First-principles data

At the PBEsol+D3(BJ)-ATM level, MgB2GeN4 (I-42m) (remark: without LO-TO splitting) shows a highest-frequency Γ mode without LO–TO splitting of 932 1/cm.